DFT results

At the r2SCAN with HSE06 band edges level, K on Dy's site in Dy2O3 [Ia-3] (on the 8a site with 6 O neighbours at a mean 2.28 Å, with the pure elements as reservoirs) (remark: the guest's 4f shell is frozen; not checked against measurements) shows a formation energy ΔE_f with the Fermi level at the center of the bandgap of 6.83 eV and a thermodynamically stable charge state at E_F = E_VBM + E_g/2 of -2 e. At the rev-vdW-DF2 with HSE06 band edges level, nickel substituting for magnesium (Ni(Mg)) in MgZn7Se8 [No. 216] (ordered alloy, elemental reference states for all atomic chemical potentials) (remark: not checked against measurements) shows a formation energy ΔE_f with the Fermi level at the center of the bandgap of 2.83 eV and a thermodynamically stable charge state at E_F = E_VBM + E_g/2 of 0.00 e. At the rev-vdW-DF2 with HSE06 band edges level, scandium substituting for indium (Sc(In)) in In3AlAs4 [No. 215] (ordered alloy, elemental reference states for all atomic chemical potentials) (remark: not checked against measurements) shows a formation energy ΔE_f with the Fermi level at the center of the bandgap of -1.14 eV and a thermodynamically stable charge state at E_F = E_VBM + E_g/2 of 0.00 e. At the r2SCAN with HSE06 band edges level, iron substituting for yttrium (Fe(Y)) in rhombohedral yttrium oxyfluoride [No. 166] (under the most favourable growth conditions for the dopant, Δμ_Fe = -2.62 eV and Δμ_Y = -8.27 eV relative to the elemental phases) (remark: not checked against measurements) shows a formation energy ΔE_f with the Fermi level at the center of the bandgap of 1.12 eV. According to r2SCAN with HSE06 band edges, tantalum substituting for zirconium (Ta(Zr)) in ZrSiO4 (zirconium silicate) [No. 141] (Δμ_i = 0 for all elements, relative to the elemental phases) (remark: not checked against measurements) has a formation energy ΔE_f with the Fermi level at the center of the bandgap of 2.20 eV and a thermodynamically stable charge state at E_F = E_VBM + E_g/2 of 1 e. According to rev-vdW-DF2 with HSE06 band edges, vanadium substituting for aluminum in luzonite Ga3AlAs4 [No. 215] (ordered alloy, elemental reference states for all atomic chemical potentials) (remark: not checked against measurements) has a formation energy ΔE_f with the Fermi level at the center of the bandgap of 1.65 eV and a thermodynamically stable charge state at E_F = E_VBM + E_g/2 of 0.00 e. At the HSE level, Pd on Si's site in HfSiO4 [I41/amd] (with the pure elements as reservoirs) (remark: a hybrid suits this metal reservoir poorly; not checked against measurements) shows a formation energy ΔE_f with the Fermi level at the center of the bandgap of 10.18 eV, a thermodynamically stable charge state at E_F = E_VBM + E_g/2 of -1 e, an energy of formation for net charge +1 with the electron chemical potential at the VBM of 10.37 eV, an energy of formation for net charge 0 with the electron chemical potential at the VBM of 11.46 eV, an energy of formation for net charge -1 with the electron chemical potential at the VBM of 13.81 eV and an energy of formation for net charge -2 with the electron chemical potential at the VBM of 17.49 eV. At the r2SCAN+rVV10 with HSE06 band edges level, cobalt substituting for aluminum (Co(Al)) in Al2SbAs [No. 115] (ordered alloy, elemental reference states for all atomic chemical potentials) (remark: not checked against measurements) shows a formation energy ΔE_f with the Fermi level at the center of the bandgap of 1.83 eV and a thermodynamically stable charge state at E_F = E_VBM + E_g/2 of -1 e. According to HSE, a cobalt interstitial (Co(i)) in InAlP2 [No. 115] (Δμ_i = 0 for all elements, relative to the elemental phases) (remark: a lower state may be missing; a hybrid suits this metal reservoir poorly; not checked against measurements) has a formation energy ΔE_f with the Fermi level at the center of the bandgap of 1.04 eV, a thermodynamically stable charge state at E_F = E_VBM + E_g/2 of 1 e, an energy of formation for net charge +2 with the electron chemical potential at the VBM of -0.44 eV, an energy of formation for net charge +1 with the electron chemical potential at the VBM of -0.09 eV and an energy of formation for net charge 0 with the electron chemical potential at the VBM of 1.81 eV. At the rev-vdW-DF2 with HSE06 band edges level, Ca on As's site in monoclinic As2Se3 [P21/c] (on the 4e site with 3 Se neighbours at a mean 2.42 Å, with the pure elements as reservoirs) (remark: not checked against measurements) shows a formation energy ΔE_f with the Fermi level at the center of the bandgap of -2.76 eV and a thermodynamically stable charge state at E_F = E_VBM + E_g/2 of -1 e. According to r2SCAN+rVV10 with HSE06 band edges, Au on Sb's site in BiSbTe3 [P2/m] (an ordered alloy, with the pure elements as reservoirs) (remark: an unsure finite-size correction; not checked against measurements) has a formation energy ΔE_f with the Fermi level at the center of the bandgap of 0.48 eV and a thermodynamically stable charge state at E_F = E_VBM + E_g/2 of -2 e. According to HSE, K on Al's site in wurtzite AlN [P63mc] (with the pure elements as reservoirs) (remark: not checked against measurements) has a formation energy ΔE_f with the Fermi level at the center of the bandgap of 8.07 eV, a thermodynamically stable charge state at E_F = E_VBM + E_g/2 of -2 e, an energy of formation for net charge +2 with the electron chemical potential at the VBM of 8.22 eV, an energy of formation for net charge +1 with the electron chemical potential at the VBM of 8.75 eV, an energy of formation for net charge 0 with the electron chemical potential at the VBM of 9.88 eV and an energy of formation for net charge -1 with the electron chemical potential at the VBM of 11.57 eV. According to r2SCAN with HSE06 band edges, platinum substituting for zirconium (Pt(Zr)) in HfZrO4 (HZO) [No. 2] (ordered alloy, elemental reference states for all atomic chemical potentials) (remark: not checked against measurements) has a formation energy ΔE_f with the Fermi level at the center of the bandgap of 10.52 eV and a thermodynamically stable charge state at E_F = E_VBM + E_g/2 of 0.00 e. At the rev-vdW-DF2 with HSE06 band edges level, lead substituting for niobium (Pb(Nb)) in B-niobium pentoxide [No. 15] (Δμ_i = 0 for all elements, relative to the elemental phases) (remark: not checked against measurements) shows a formation energy ΔE_f with the Fermi level at the center of the bandgap of 7.72 eV and a thermodynamically stable charge state at E_F = E_VBM + E_g/2 of -1 e. At the rev-vdW-DF2 with HSE06 band edges level, cerium substituting for silicon (Ce(Si)) in GeSi3 [No. 115] (ordered alloy, host site 2g (neighbors: 2 × Si, 2 × Ge, ⟨d⟩ = 2.38 Å), μ_i = μ_i(pure element)) (remark: not converged with the cell's size; not checked against measurements) shows a formation energy ΔE_f with the Fermi level at the center of the bandgap of 2.38 eV and a thermodynamically stable charge state at E_F = E_VBM + E_g/2 of -1 e. At the rev-vdW-DF2 with HSE06 band edges level, Ir on B's site in Al7BN8 [Cm] (an ordered alloy, with the pure elements as reservoirs) (remark: not converged with the cell's size; not checked against measurements) shows a formation energy ΔE_f with the Fermi level at the center of the bandgap of 4.74 eV and a thermodynamically stable charge state at E_F = E_VBM + E_g/2 of 0.00 e.